DFT results

formula	space group	case	theory	remark	result
CH$_{2}$CHCH(CH$_{2}$)O adsorbate on Ir(100)	-	-	optB88-vdW//rev-vdW-DF2	the same calculation in rev-vdW-DF2 missed its lab check	formation energy relative to CH$_{4}$(g), H$_{2}$O(g) and H$_{2}$(g) 2.60 eV
clean anatase-TiO$_{2}$(101) slab	-	Xe atom (no bond to the surface) of reacted XeF2 (split into Xe (with no bond to the surface) and 2 × F (on Ti)), surface coverage 0.86 nm⁻²	r²SCAN ΔSCF on r²SCAN+rVV10 geometries	not checked against measurements; other products may be lower	Xe 3d5/2 core-level shift with respect to Xe bound to 2 F atoms in gaseous XeF$_{2}$ -4.81 eV; Xe 3d5/2 CLS in the initial-state approximation, relative to Xe bonded to 2 F in an isolated XeF$_{2}$ molecule -3.93 eV; Xe 3d5/2 final-state shift (screening part only) vs. Xe bonded to 2 F in XeF$_{2}$(g) -0.88 eV
cuprite (Cu$_{2}$O)	-	chlorine–zinc defect pair (Cl$_{\mathrm{O}}$–Zn$_{\mathrm{Cu}}$), charge 0, atom: Zn with 1 O at 1.92 Å and 2 Cu at 2.36 to 2.37 Å, part of the defect	r²SCAN ΔSCF	such values missed their lab check, which had only other elements; less sure, as charge may have moved towards the hole	Zn 2p core-level binding energy shift relative to substitutional Zn on the Cu site in charge state +1 -1.21 eV; core-hole screening contribution to the Zn 2p binding-energy shift with respect to substitutional Zn_Cu with charge +1 -0.12 eV
the aqueous conversion of [MoO(H3SiO4)(OH)2(H2O)2] (distorted octahedral, doublet, ligand bound by 1 O, protonated at O ×3) to [MoO(H3SiO4)(OH)2(H2O)] (trigonal bipyramidal, doublet, ligand bound by 1 O, protonated at O ×3)	-	balanced by liquid water; ligand, in any protonation state: silicate	LC-ωPBE-D3(BJ)/SMD//B3LYP-D4 with no outer waters	not checked against measurements	ΔG⦵ at 25 °C -9.9 kJ mol⁻¹
the gas-phase protolysis WH2Cp2 + CH3CH2OH → WH(CH3CH2O)Cp2 + H2	-	-	ωB97X-D3(BJ)	-	W-O bond length in the first product (bond formed by the reaction) 2.03 Å; MBO(W–O) for the new bond in the first product 0.85; Hirshfeld stockholder charge on the first product's tungsten atom 0.33 e; H–H bond distance (new bond, second product) 0.76 Å; bond order (Mayer) of the H-H bond created in the second product 1.00
bare CoSi2(111), ending in a Si-Co-Si trilayer	-	surface Si atom (bonded to 2 Co, and to 2 O of the adsorbate; 1.1 Å above the adsorbate-free surface's top heavy atom) beside reacted RuO4 (split into O3Ru (on Co and Si) and O (on Co and Si)), coverage 0.91 per nm²	r²SCAN ΔSCF on r²SCAN+rVV10 geometries	its lab check passed, but had no case like this; other products may be lower	binding energy of the Si 2p3/2 photoemission line (zero at the Fermi level, calibrated using one measured line) 99.95 eV; Si 2p3/2 CLS relative to the substrate component 0.56 eV; Si 2p3/2 BE shift from the substrate line (initial-state part only) 0.10 eV; final-state contribution to the Si 2p3/2 core-level shift relative to the substrate peak 0.46 eV
hydrogenated amorphous silicon carbonitride (SiCN:H) with 21% H (modelled as Si46N32C26H28)	-	reaction Si-H + H2 → Si-H + H2 of one molecule with one Si-H bond, lowest found in a search over such bonds	r²SCAN on r²SCAN+rVV10 geometries	barely checked against measurements; the glass is a bond-switching model; this glass's gap and easiest reactions may be those of defects; probably about 0.2 eV too low, to judge by coupled cluster on molecules	saddle-point energy (isolated molecule + pristine glass taken as zero) 2.28 eV
monoclinic ZrO$_{2}$	P2$_{1}$/c	chlorine–tantalum defect pair (Cl$_{\mathrm{O}}$–Ta$_{\mathrm{Zr}}$), charge +1, spin 1/2, on the O site with 3 Zr at a mean 2.09 Å, about C1 symmetry, nucleus: Zr with 7 O at 2.05 to 2.26 Å, 3.49 Å from the atom with the most spin	PBEsol on HSE06 geometries	hardly checked against measurements for such a metal; the isotropic part lacks core polarization	b(⁹¹Zr) (axial hf coupling, A∥ = a + 2b) 0.57 MHz
monoclinic HfO2(001) on amorphous SiO2	-	Si atom (bonded to 3 O at 1.60 to 1.63 Å and 1 N at 1.80 Å; bonded to the added N; 1.3 Å into the amorphous SiO2 from the interface) at an O vacancy with added N (charge +2; spin moment 1 μB; 0.3 Å into the amorphous SiO2 from the interface) in a stack	HSE06 ΔSCF	atoms' shifts narrowly missed their lab check; one small model of the interface; the mean of any spin-split line; includes a wider rearrangement of the stack; atoms move off their sites; the frozen core made Si's shifts 12% too large in test molecules	Si 2p core-level shift relative to the same atom in the defect-free structure 0.70 eV
(101) face of α-cristobalite (SiO$_{2}$) bearing 4.9 single silanols (≡Si–OH) per square nanometre	-	reaction O-H* + SiH3Cl → O-SiH3* + HCl (first ligand exchange), lateral cell size 1.63 nm²	r²SCAN+rVV10	this method missed its lab check on barriers	activation energy from the adsorbed state 0.77 eV; energy of the transition state with respect to the infinitely separated reactants 0.39 eV; transition-state energy relative to the adsorbed products 0.73 eV; overall activation energy (maximum energy increase from any state to any later state, including desorption) 0.77 eV
a 3-atom Bi cluster on Si(111), with one CH3 on each top Si atom	-	lowest form found, unreacted with the surface	GGA-PBEsol	the same calculation in r2SCAN+rVV10 missed its lab check	energy released per atom when isolated adatoms aggregate into the cluster (positive if exothermic) 1.83 eV; detachment energy of one atom to an isolated adatom 2.46 eV; mean adsorption energy per atom relative to free atoms (positive = exothermic) 1.89 eV
amorphous In-Ga-Zn-O (In:Ga:Zn = 10:1:1)	-	In atom (bonded to 5 O; 3.21 Å from the defect) at an O vacancy holding one H (charge +1; as H on metal; the missing O was bonded to 2 In and 1 Ga; nearest metals In at 1.8 Å, In at 2.2 Å, Ga at 2.8 Å, In at 3.2 Å and In at 3.6 Å)	r²SCAN	such values missed their lab check, which had only other elements; a learned potential made the glass	quadrupole coupling constant C_Q of ¹¹⁵In -223 MHz; asymmetry η$_{Q}$ of the quadrupole coupling tensor 0.60
beta-Ga2O3	C2/m	Pt on Ga's site, charge 0, spin 1/2, on the Ga site with 6 O at a mean 2.00 Å, about C1 symmetry, nucleus: O with 2 Ga at 1.81 to 1.89 Å and 1 Pt at 2.23 Å, 2.23 Å from the atom with the most spin	HSE	-	isotropic hyperfine parameter a for ¹⁷O -114 MHz; A$_{dip}$(¹⁷O) (A∥ = A$_{iso}$ + 2A_dip) -26.6 MHz; ¹⁷O C$_{Q}$ 4.89 MHz; asymmetry of the EFG tensor 0.56; atomic spin population (Voronoi partitioning) 0.163 electrons; s contribution to the site's PAW-sphere spin magnetisation 0.014 electrons
NH$_{2}$/NH-terminated β-Si$_{3}$N$_{4}$(0001) (6.0 and 6.0 nm⁻², respectively)	-	reaction N-H* + B(OiPr)3 → N-B(OiPr)2* + iPrOH (first ligand exchange), lateral cell size 1.50 nm²	r²SCAN+rVV10	not checked against measurements	binding energy of the reactant to the surface (negative if bound) -0.80 eV; ΔE from infinitely separated reactants to infinitely separated products -0.06 eV; energy of the adsorbed products relative to the separated reactants, prior to desorption -0.54 eV; ΔE$_{des}$ (gaseous product) 0.48 eV
defect complex of Fe_In and H near the interface of amorphous HfO$_{2}$ on amorphous In$_{2}$O$_{3}$	-	in the amorphous In$_{2}$O$_{3}$, 3.0 Å away from interface 1	r²SCAN	one site in one model; this method missed its lab check	length of the O-H bond, charge +4 0.979 Å; harmonic wavenumber of the O-H stretching vibration for charge state +4 3495 cm⁻¹; anharmonic O–H stretch-mode frequency at charge state +4 3266 cm⁻¹; harmonic ν(O-D) at q = +4 2544 cm⁻¹; anharmonic O–D stretching-mode wavenumber (q = +4) 2423 cm⁻¹
cation-codoped polar orthorhombic ZrO$_{2}$ containing Y (6.25% of cation sites) and W (3.12% of cation sites)	-	zero stress, one Zr$_{29}$Y$_{2}$WO$_{64}$ SQS supercell, coherent switching path through the t-phase	r²SCAN	the same calculation in r2SCAN+rVV10 missed its lab check; real films switch at far lower fields	intrinsic coercive field from the maximum slope of the switching path, forward 7.9 MV/cm; E$_{c}$ (intrinsic, max. path slope, backward) 7.4 MV/cm
homogeneous gas reaction in which Rh(CH$_{3}$)F$_{5}$ and Al(CH$_{3}$)$_{3}$ swap ligands to yield Rh(CH$_{3}$)$_{2}$F$_{4}$ and Al(CH$_{3}$)$_{2}$F	-	-	PBE0-D3(BJ)//ωB97X-D3(BJ)	not checked against measurements; a species has a lower, rearranged form; a far lower saddle may exist; a species is a high-lying quartet, not what would really form	enthalpy of TS 2 of 2 at 298 K relative to the separated reactants, quartet surface -361.4 kJ mol⁻¹
monoclinic HfO$_{2}$	-	aluminum–aluminum defect pair (Al$_{\mathrm{Hf}}$–Al$_{\mathrm{Hf}}$), charge -1, spin 1/2, about C1 symmetry, nucleus: Hf with 7 O at 2.09 to 2.24 Å, 3.38 Å from the atom with the most spin	HSE	this charge is never the stable one	atomic spin population (Voronoi partitioning) -0.003 electrons; d-projected spin magnetization within the atom's PAW sphere -0.002 electrons
amorphous Ga-Zn oxide (Ga:Zn = 2:1)	-	O atom (bonded to 3 Ga; 3.46 Å from the defect) at an O vacancy holding two H (charge +2; as one H on metal and a hydroxyl; the missing O was bonded to 2 Ga and 2 Zn; nearest metals Ga at 1.7 Å, Ga at 2.3 Å, Zn at 2.4 Å, Zn at 2.5 Å and Ga at 3.5 Å)	HSE06 on r²SCAN geometries	such values missed their lab check; a learned potential made the glass	electric quadrupole coupling constant C_Q of the O-17 nucleus 6.59 MHz
AlNi	Pm$\bar{3}$m	vacancy-assisted beryllium migration, Ni sublattice, paired with V_Ni, rich limits at the elemental references or the onset of spontaneous vacancy formation, other compounds not considered	PBEsol on r²SCAN geometries	the same calculation in r2SCAN missed its lab check; an upper bound; diffusion in real samples may be far faster	Q with thermal equilibrium vacancies (Ni-rich limit) 3.53 eV; Q with thermal equilibrium vacancies (Al-rich limit) 2.41 eV
reaction MoCp2Cl2(g) + 2 chd(g) → Mo(s) + 2 C6H6(g) + 2 CpH(g) + 2 HCl(g)	-	chd: 1,3-cyclohexadiene	ωB97M-V with measured sublimation enthalpies	this method missed its lab check	reaction enthalpy at 298 K -0.03 eV
near-interface N dangling bond back-bonded to three Ga for SiO$_{2}$ on polar GaN faces	-	0.9 Å into the GaN from interface 2, the N face, (000-1), of GaN against SiO2, total charge 0, reaction: N-H + H′2 → N-H′ + HH′	r²SCAN	one path at one site in one model; not checked against measurements	E$_{TS}$ − E$_{IS}$ 2.44 eV; activation energy of the reverse reaction 2.44 eV; energy of reaction (final minus initial state) 0.00 eV
tmeda adsorbed on Al-terminated Ni2Al3(10-11)	-	tmeda: tetramethylethylenediamine	detailed balance with unit sticking on rev-vdW-DF2	this method missed its lab check on binding energies	desorption rate constant at 200 °C, log10(k/s⁻¹) 2.7; desorption rate constant at 300 °C, log10(k/s⁻¹) 5.6; desorption rate constant at 400 °C, log10(k/s⁻¹) 7.5
gaseous Ta(NH2)3Cl2	-	-	ωB97X-D3(BJ)	-	dipole moment 1.20 D
low-density amorphous InGaZnO$_{4}$ (5.53 g/cm³)	-	O atom (bonded to 1 In and 2 Ga; 2.84 Å from the defect) at an O vacancy with one H 2.6 Å away (charge -1; as H on metal; the missing O was bonded to 2 In and 1 Zn; the metals nearest to the vacant site are In at 1.5 Å, In at 1.9 Å, Zn at 3.3 Å, Zn at 3.4 Å and Zn at 3.5 Å)	r²SCAN	not checked against measurements; a learned potential made the glass; the structure isn't a minimum in HSE06; metals trap two of the electrons, and in HSE06 such forms are almost never as stable as charge +1; without the cell's charged background, about 0.2 eV higher per unit of positive charge; with the core hole its sign may differ	initial-state oxygen 1s core-electron binding energy minus its mean value in the film without defects -0.10 eV; O 1s binding energy shift in the initial-state approximation, relative to the same atom without the defect -0.02 eV
O adsorbed at 8.8 per nm² on H-terminated Ge(110) (one H on each top Ge)	-	reaction O(g) → O(surface), A = 1.36 nm² per surface cell	rev-vdW-DF2//r²SCAN+rVV10	r2SCAN+rVV10 missed its lab check on metals	avg. reaction energy, zero to current coverage -5.80 eV
one Ar atom on free-standing monolayer 1H-MoS2 with a vacancy of one Mo and three of its S neighbours (cut from the upper face)	-	-	RPBE-D3(0) on r²SCAN+rVV10 geometries	r2SCAN+rVV10 missed its lab check on the few such cases measured; the defect has reconstructed, with an atom moved to another site	adsorption energy E$_{ads}$ (upper-face physisorbed state, negative if bound) -0.101 eV; E$_{ads}$ at the in-pore minimum (free-gas reference, negative if exothermic) -0.125 eV; adsorption energy (in its physisorption well on the way out below, negative if bound) -0.135 eV
amorphous oxide of In and Zn in the atomic ratio 1:5	-	O atom (neighbours Zn at 2.02 Å (which has 4 O), Zn at 2.06 Å (4 O), Zn at 2.07 Å (4 O), Zn at 2.11 Å (4 O), Zn at 2.16 Å (5 O)), quenched, defect-free, sample ID 5, 1 eV broadening applied, energy calibrant: measured ZnO peak	r²SCAN with a full core hole	such values missed their lab check; a learned potential made the glass	oxygen K-edge XAS onset (0.25 Mb cross-section threshold) 532.34 eV; center of gravity of the O K-edge absorption from 528 to 548 eV 538.29 eV; energy position of peak 1 of 2 in the O K-edge X-ray absorption near-edge structure 534.8 eV; E$_{peak}$ (O K-edge XAS, 2nd of 2 peaks) 544.8 eV
amorphous In-Ga oxide (In:Ga = 2:1)	-	In atom (bonded to 6 O; 3.30 Å from the defect) at interstitial H (charge -1; as a hydroxyl; nearest metals Ga at 2.5 Å, In at 2.5 Å, In at 2.9 Å, In at 2.9 Å and Ga at 2.9 Å)	r²SCAN	such values missed their lab check, which had only other elements; a learned potential made the glass; metals trap two of the electrons, and in HSE06 such forms are almost never as stable as charge +1; includes a lasting rearrangement of the glass	quadrupole coupling constant C_Q of ¹¹⁵In -329 MHz; asymmetry η$_{Q}$ of the quadrupole coupling tensor 0.80
amorphous oxide of Ga and Zn in the atomic ratio 1:2	-	O atom (bonded to 4 Zn; 3.63 Å from the defect) at interstitial H (charge -1; as a hydroxyl; nearest metals Ga at 2.4 Å, Ga at 2.6 Å, Zn at 2.6 Å, Zn at 2.8 Å and Zn at 3.0 Å)	HSE06 on r²SCAN geometries	such values missed their lab check; a learned potential made the glass; metals trap two of the electrons, and in HSE06 such forms are almost never as stable as charge +1	electric quadrupole coupling constant C_Q of the O-17 nucleus -1.49 MHz
Ni$_{2}$Si	Pnma	Co$_{2}$Si-type cell with c > a > b, [001] shear loading on (010), otherwise stress-free	GGA-PBEsol	-	shear stress (true) at 19.8% applied shear strain 6.20 GPa; shear stress (true) at 21% applied shear strain 6.19 GPa; shear stress (true) at 22.8% applied shear strain 6.03 GPa; shear stress (true) at 24.5% applied shear strain 5.73 GPa
Br-doped 2H-MoSe$_{2}$ (P63/mmc) with 1% of Se sites substituted (3.2×10²⁰ cm⁻³)	-	layered bulk, neutral dopants in a periodic supercell, undoped r2SCAN+rVV10 lattice parameters, without SOC	LAK on r²SCAN+rVV10 geometries	not checked against measurements; its carriers are neither clearly free nor bound	energy shift of the top of the valence band on doping, with the cores of the host atoms lined up -0.013 eV; Bloch spectral weight of the VB edge 99 %; bromine character of the valence band edge 0.1 %; valence band edge spin splitting (minority minus majority) 0.017 eV